First-principles data

Formula & System & Method & Remark & Result \\
\hline
aqueous reaction Si(NH$_{2}$)$_{2}$NH(SiH$_{2}$NH)$_{2}$ (ring cluster model of silicon nitride) + HF with Si–N cleavage at Si(NH$_{2}$)$_{2}$-NH & 3 further explicit waters, etchant at 1 mol/L, associative path & r2SCAN-D4/SMD//B3LYP-D4 & this method missed its lab check & Gibbs energy of the fourth intermediate relative to the separated reactants (adduct, 25 °C) -11.9 kJ/mol; Gibbs energy of the product complex relative to the separated reactants (25 °C) -88.6 kJ/mol \\
breaking of the Si-N bond of the SiN_x model cluster Si(NH$_{2}$)$_{3}$-N(SiH$_{3}$)$_{2}$ by the HF/H$_{3}$O⁺ pair in water & 3 further explicit waters, etchant at 1 mol/L, its parts already together, associative path & r2SCAN-D4/SMD//B3LYP-D4 & this method missed its lab check & Gibbs energy of the fourth intermediate relative to the separated reactants (adduct, 25 °C) -159.3 kJ/mol; Gibbs energy of the fifth transition state relative to the separated reactants (2 H transfers, 25 °C) -84.2 kJ/mol; Gibbs energy of the fifth intermediate relative to the separated reactants (adduct, 25 °C) -93.2 kJ/mol; Gibbs energy of the sixth transition state relative to the separated reactants (Si-N breaks, 25 °C) -84.5 kJ/mol; Gibbs energy of the product complex relative to the separated reactants (25 °C) -190.4 kJ/mol \\
the aqueous cleavage of the Si-N bond of Si(NH2)F2-NH2 (a cluster model of silicon nitride) by H3PO4 & 3 further explicit waters, etchant at 1 mol/L, associative path & PBE0-D3(BJ)/SMD//B3LYP-D4 & this method missed its lab check & Gibbs energy of the fourth intermediate relative to the separated reactants (adduct, 25 °C) -58.3 kJ/mol; Gibbs energy of the fourth transition state relative to the separated reactants (Si-O forms, 25 °C) -36.5 kJ/mol; Gibbs energy of the fifth intermediate relative to the separated reactants (adduct, 25 °C) -78.5 kJ/mol; Gibbs energy of the sixth intermediate relative to the separated reactants (adduct, 25 °C) -93.0 kJ/mol; Gibbs energy of the sixth transition state relative to the separated reactants (Si-N breaks, 25 °C) -35.2 kJ/mol; Gibbs energy of the product complex relative to the separated reactants (25 °C) -103.9 kJ/mol \\
the aqueous cleavage of the Si-O bond of Si(OH)F2-OSiH3 (a cluster model of SiO2) by HF2⁻ with NH4⁺ & 3 further explicit waters, etchant at 1 mol/L, its parts already together, associative path & ωB97M-V/C-PCM//B3LYP-D4 & this method missed its lab check & Gibbs energy of the fourth intermediate relative to the separated reactants (adduct, 25 °C) 4.8 kJ/mol; Gibbs energy of the fifth transition state relative to the separated reactants (Si-O breaks, 25 °C) 7.5 kJ/mol; Gibbs energy of the product complex relative to the separated reactants (25 °C) -11.6 kJ/mol \\
the aqueous cleavage of the Si-N bond of Si(NH2)3-NHSi(CH3)3 (a cluster model of SiCN) by H3PO4 & 3 further explicit waters, etchant at 1 mol/L, associative path & ωB97M-V/C-PCM//B3LYP-D4 & this method missed its lab check & Gibbs energy of the fourth intermediate relative to the separated reactants (adduct, 25 °C) -37.8 kJ/mol; Gibbs energy of the fifth transition state relative to the separated reactants (H transfer, 25 °C) -36.0 kJ/mol; Gibbs energy of the fifth intermediate relative to the separated reactants (adduct, 25 °C) -31.0 kJ/mol; Gibbs energy of the sixth transition state relative to the separated reactants (Si-O forms, 25 °C) -0.3 kJ/mol; Gibbs energy of the sixth intermediate relative to the separated reactants (adduct, 25 °C) -71.0 kJ/mol; Gibbs energy of the seventh transition state relative to the separated reactants (H transfer, 25 °C) -29.4 kJ/mol \\
NH$_{3}$-assisted Si-O hydrolysis step in aqueous etching of SiO$_{2}$ (modeled by the SiF$_{3}$-OSiH$_{3}$ cluster) & 3 further explicit waters, etchant at 1 mol/L, associative path & PBE0-D3(BJ)/SMD//B3LYP-D4 & this method missed its lab check & Gibbs energy of the fourth intermediate relative to the separated reactants (adduct, 25 °C) 11.1 kJ/mol; Gibbs energy of the product complex relative to the separated reactants (25 °C) -30.2 kJ/mol \\
aqueous GeF$_{3}$-OGe(OH)$_{3}$ + HCl reaction (Ge–O cleavage, GeO$_{2}$ cluster model) & 3 further explicit waters, etchant at 1 mol/L, its parts already together, associative path & LC-ωPBE-D3(BJ)/SMD//B3LYP-D4 & this method missed its lab check & Gibbs energy of the fourth intermediate relative to the separated reactants (adduct, 25 °C) -24.9 kJ/mol; Gibbs energy of the fifth transition state relative to the separated reactants (Ge-O breaks, 25 °C) -13.2 kJ/mol; Gibbs energy of the product complex relative to the separated reactants (25 °C) -26.4 kJ/mol \\
aqueous Ge(OH)$_{2}$F-OGe(OH)$_{3}$ + HF reaction (Ge–O cleavage, GeO$_{2}$ cluster model) & 3 further explicit waters, etchant at 1 mol/L, associative path & r2SCAN-D4/SMD//B3LYP-D4 & this method missed its lab check & Gibbs energy of the fourth intermediate relative to the separated reactants (adduct, 25 °C) 2.0 kJ/mol; Gibbs energy of the fifth intermediate relative to the separated reactants (adduct, 25 °C) 6.5 kJ/mol; Gibbs energy of the sixth transition state relative to the separated reactants (Ge-O breaks, 25 °C) 9.3 kJ/mol; Gibbs energy of the product complex relative to the separated reactants (25 °C) -8.1 kJ/mol \\
rupture of the Si–N linkage upon OH⁻ attack on Si(NH₂)₃–NHSi(OH)₃ (a molecular model of silicon nitride) in aqueous media & 3 extra explicit H2O, [etchant] = 1 M, associative pathway & LC-ωPBE-D3(BJ)/SMD//B3LYP-D4 & this method missed its lab check & Gibbs energy of the fourth intermediate relative to the separated reactants (adduct, 25 °C) 4.7 kJ/mol; Gibbs energy of the fifth transition state relative to the separated reactants (Si-N breaks, 25 °C) 11.5 kJ/mol; Gibbs energy of the product complex relative to the separated reactants (25 °C) -54.7 kJ/mol \\